Calculated properties

When Ti₄SiC₂As in P6̄m2 is calculated with vdW-DF2, the formation energy from the elements is -0.74 eV/atom.
When GaIn₂NaI₄ in P2/m is calculated with PET-MAD-S 1.6 (machine-learned potential), the formation energy from the elements is -0.80 eV/atom.
When Lu₄Se₃O₄ in Amm2 is calculated with OFR2, the formation energy from the elements is -2.88 eV/atom.
We ran vdW-DF-C09 on WTa₂Si₂ in P4/mbm and found that its formation energy from the elements is -0.44 eV/atom.
We ran DFT (r2SCAN) on Sc2GeSe in R-3m and found that its formation energy from the elements is -1.44 eV/atom.
When Al₂Ru₂La in I4/mmm is calculated with DFT (PBEsol), the formation energy from the elements is -0.39 eV/atom.
When CaTl₂F₄ in I4/mmm is calculated with DFT (LDA), the formation energy from the elements is -2.73 eV/atom.
When NaYSTe in R3m is calculated with DFT (r2SCAN), the formation energy from the elements is -1.78 eV/atom.
We ran hybrid DFT (HSE06) on SnZnAgNaS₄ in I4̄ and found that its formation energy from the elements is -0.70 eV/atom.
We ran PET-MAD-S 1.6 (machine-learned potential) on HfRbCsBr₆ in I4̄ and found that its formation energy from the elements is -2.02 eV/atom.
When BiBaLi₂P in I4mm is calculated with MS-PBEl, the formation energy from the elements is -0.74 eV/atom.
We ran mBEEF on SrRb₂O₂ in P3̄m1 and found that its formation energy from the elements is -1.76 eV/atom.